{"compound": "NiSiO₃", "space_group": "#161", "method": "PBEsol", "C33 [GPa]": 414.8, "C44 [GPa]": 140.7, "maximum local spin moment [Bohr magnetons]": 1.545, "isotropic Poisson ratio (VRH)": 0.258, "polycrystalline P-wave velocity [km/s]": 9.154, "polycrystalline shear wave velocity [km/s]": 5.227}
{"compound": "GeS", "space_group": "#63", "method": "rVV10", "lowest zone-center optical phonon frequency (negative if imaginary) [cm-1]": 46.46}